| formula | symmetry | functional | remark | TiSnS₂Se₂–TiSnTe₂Se₂ mixing energy (C2 endmembers as reference) [meV/atom] |
|---|---|---|---|---|
| Ti₂Sn₂TeS₃Se₄ | #1 | HSE | doubtful: it includes the strain energy of another functional's geometry | 3.744 |